{"compound": "an O vacancy near the interface of orthorhombic Hf0.5Zr0.5O2(100) on amorphous SiO2", "system": "1.8 Å into the orthorhombic Hf0.5Zr0.5O2 from interface 1, total charge 0, reaction: the O vacancy + H2 → 2 H on its cations", "method": "HISS", "remark": "one path at one site in one model; an end point may not be fully relaxed; the path dips below its end; not checked against measurements", "reaction energy (final less initial state) [eV]": -1.21}